Computed values

mBEEF predicts that cubic Rh5Sr8 (space group Pm-3m) has a near-Fermi-level density of states (DOS, window half-width ≈ 0.4 eV) of 0.623 states/eV per atom.
r²SCAN gives In replacing Al in hexagonal AlGaLa (space group P63/mmc) (1 in 8) a near-Fermi-level density of states (DOS, window half-width ≈ 0.4 eV) of 0.533 states/eV per atom.
r²SCAN gives cubic Pd3Te4 (space group Fd-3m) a near-Fermi-level density of states (DOS, window half-width ≈ 0.4 eV) of 0.549 states/eV per atom.
GGA-PBEsol gives neutral interstitial Co in rock-salt indium mononitride (space group Fm-3m) (32-atom cell) a near-Fermi-level density of states (DOS, window half-width ≈ 0.4 eV) of 0.221 states/eV per atom, a spin polarization ratio near the Fermi energy of -55.41 %, a total spin magnetic moment of the cell of 1.065 Bohr magnetons and a maximum local spin moment of 0.793 Bohr magnetons.
r²SCAN predicts that neutral Cu on the Rh site in tetragonal Cu5Rh4 (space group I4/mmm) (27-atom cell) has a near-Fermi-level density of states (DOS, window half-width ≈ 0.4 eV) of 1.006 states/eV per atom.
GGA-PBEsol predicts that Co substituting for Al in B2 PdAl (space group Pm-3m) (1 in 16) has a near-Fermi-level density of states (DOS, window half-width ≈ 0.4 eV) of 0.428 states/eV per atom, a spin polarization ratio near the Fermi energy of -22.48 % and a maximum local spin moment of 1.325 Bohr magnetons.
r²SCAN+SOC predicts that Mg2La3In (space group C2/m) has a near-Fermi-level density of states (DOS, window half-width ≈ 0.4 eV) of 0.922 states/eV per atom.
HSE06 predicts that W replacing Mo in trigonal MoSe2Te2V (space group P3m1) (1 in 4) has a near-Fermi-level density of states (DOS, window half-width ≈ 0.4 eV) of 0.093 states/eV per atom, a spin polarization ratio near the Fermi energy of 70.74 %, a total spin magnetic moment of the cell of 4 Bohr magnetons and a maximum local spin moment of 1.310 Bohr magnetons.
r²SCAN gives a neutral Y vacancy (site 3 of 3) in MgY5Sc4 (space group P4/mmm) (40-atom cell) a near-Fermi-level density of states (DOS, window half-width ≈ 0.4 eV) of 1.498 states/eV per atom.
r²SCAN+D3(BJ)+SOC predicts that tetragonal Al4Au3GeLa2 (space group P-4m2) has a near-Fermi-level density of states (DOS, window half-width ≈ 0.4 eV) of 0.382 states/eV per atom.
HSE06 gives Au replacing Cu in orthorhombic CuIrZn6 (space group Pmm2) (1 in 4) a near-Fermi-level density of states (DOS, window half-width ≈ 0.4 eV) of 0.238 states/eV per atom.
HSE06 gives monoclinic Bi4Ca2MgZn (space group C2) (remark: doubtful) a near-Fermi-level density of states (DOS, window half-width ≈ 0.4 eV) of 0.097 states/eV per atom.
r²SCAN gives Ir replacing Co in orthorhombic CoGe2Hf2 (space group Cmmm) (1 in 6) a near-Fermi-level density of states (DOS, window half-width ≈ 0.4 eV) of 0.419 states/eV per atom.
GGA-PBEsol gives neutral Cr on the As site in tetragonal AsCo5Cr (space group P4/mmm) (28-atom cell) a near-Fermi-level density of states (DOS, window half-width ≈ 0.4 eV) of 1.136 states/eV per atom, a spin polarization ratio near the Fermi energy of -14.87 %, a total spin magnetic moment of the cell of 3.952 Bohr magnetons and a maximum local spin moment of 0.696 Bohr magnetons.
GGA-PBEsol predicts that Au substituting for Cu in Ti2FeIr2CuAl2 (space group P-4m2) (1 in 4) has a near-Fermi-level density of states (DOS, window half-width ≈ 0.4 eV) of 0.528 states/eV per atom, a spin polarization ratio near the Fermi energy of 25.79 %, a total spin magnetic moment of the cell of 1.495 Bohr magnetons and a maximum local spin moment of 0.530 Bohr magnetons.
rVV10 gives Mg replacing Ti in 1T-titanium(IV) selenide (1 in 9) a near-Fermi-level density of states (DOS, window half-width ≈ 0.4 eV) of 0.318 states/eV per atom.
HSE06 gives rhombohedral CGaTi2 (space group R3m) a near-Fermi-level density of states (DOS, window half-width ≈ 0.4 eV) of 0.256 states/eV per atom.
r²SCAN+SOC gives Nb replacing Ta (site 1 of 2) in monoclinic C5MoTa2Zr2 (space group Cm) (1 in 6) a near-Fermi-level density of states (DOS, window half-width ≈ 0.4 eV) of 0.290 states/eV per atom.
GGA-PBEsol gives a neutral Cu vacancy (4-fold site) in orthorhombic CaCuO2 (space group Cmmm) (32-atom cell) a near-Fermi-level density of states (DOS, window half-width ≈ 0.4 eV) of 0.293 states/eV per atom.
r²SCAN gives a neutral In vacancy (site 3 of 3) in monoclinic Bi4In5Sn2 (space group P2/m) (33-atom cell) a near-Fermi-level density of states (DOS, window half-width ≈ 0.4 eV) of 0.463 states/eV per atom.
r²SCAN predicts that Pt4Co3NiGa4 (space group P-1) has a near-Fermi-level density of states (DOS, window half-width ≈ 0.4 eV) of 0.438 states/eV per atom, a spin polarization ratio near the Fermi energy of -28.49 %, a maximum local spin moment of 1.735 Bohr magnetons and an excess enthalpy over a mechanical mixture of C2/m PtNiGa and C2/m PtCoGa of -1.583 meV/atom.
r²SCAN gives neutral Ca on the Cu site (4-fold site) in tetragonal Ca2Cu3Ge4Zn (space group P-4m2) (30-atom cell) a near-Fermi-level density of states (DOS, window half-width ≈ 0.4 eV) of 0.307 states/eV per atom.
vdW-DF3-opt1 gives neutral interstitial C in orthorhombic Pd5Ti3 (space group Ibam) (32-atom cell) a near-Fermi-level density of states (DOS, window half-width ≈ 0.4 eV) of 0.760 states/eV per atom.
r²SCAN+SOC gives Zn substituting for Si (6-fold site) in Nb10Si7 (space group P-31m) (1 in 14) a near-Fermi-level density of states (DOS, window half-width ≈ 0.4 eV) of 0.468 states/eV per atom.